Computed values

ZnMgSiO4 (P2/m, monoclinic); PBEsol; density: 4.782 g/cm³; mean distance to the nearest neighbour: 1.862 Å; lattice constant a: 4.966 Å; lattice constant b: 2.800 Å; lattice constant c: 9.079 Å; β of the conventional cell: 90.46 °
Mo2WSTe4Se (Cm, monoclinic); r2SCAN+rVV10; density: 7.625 g/cm³; mean distance to the nearest neighbour: 2.575 Å; lattice constant a: 17.79 Å; lattice constant b: 3.440 Å; lattice constant c: 7.350 Å; β of the conventional cell: 105.1 °
Hg3ZnSr4O8 (R-3m, rhombohedral); HSE06; density: 5.877 g/cm³; mean distance to the nearest neighbour: 2.068 Å; lattice constant a: 7.709 Å; lattice constant c: 18.87 Å; mean distance from Zn to its 2 nearest neighbours: 1.772 Å; mean distance from Hg to its 2 nearest neighbours: 1.968 Å
Hg4Mg6S2TeSe7 (Pm); r²SCAN; density: 5.137 g/cm³; mean distance to the nearest neighbour: 2.570 Å; lattice constant a: 7.381 Å; lattice constant b: 4.274 Å; lattice constant c: 17.52 Å; β of the conventional cell: 97.99 °
Au2GeO3 (Cc, monoclinic); r²SCAN; density: 9.273 g/cm³; β of the conventional cell: 113.6 °
PbCo4Mn2Sb (P4/mmm, tetragonal); r²SCAN; density: 10.28 g/cm³; mean distance to the nearest neighbour: 2.588 Å; mean distance from Pb to its 8 nearest neighbours: 2.643 Å; mean distance from Sb to its 8 nearest neighbours: 2.570 Å
Ir3Co5Rh (Imm2, orthorhombic); PBEsol (remark: doubtful); density: 15.13 g/cm³; mean distance to the nearest neighbour: 2.508 Å; lattice constant a: 3.587 Å; lattice constant b: 7.810 Å; lattice constant c: 7.631 Å; mean distance from Co to its 12 nearest neighbours: 2.557 Å
CdSn5TeS5 (Cm); r²SCAN; density: 5.185 g/cm³; mean distance to the nearest neighbour: 2.679 Å; lattice constant a: 7.095 Å; lattice constant b: 12.49 Å; lattice constant c: 7.587 Å; β of the conventional cell: 108.7 °